Computed values

When AsB2InNP [Pm] is calculated with r2SCAN meta-GGA, the E_form is -0.24 eV/atom. We ran GGA-PBEsol on Bi2RuFeO6 [C2/m] and found that its E_form is -1.03 eV/atom. When Ba2CuO6W [I4/mmm] is calculated with GGA-PBEsol, the E_form is -2.35 eV/atom. We ran r2SCAN meta-GGA on Nb2O9Pb3Zr [Cm] and found that its E_form is -2.39 eV/atom.